DFT results

At the ωB97X-D3(BJ) level, gaseous Fe(NO)⁺ (triplet, cation of: nitrosyliron) shows an internuclear separation R(Fe–N) of 1.711 angstrom.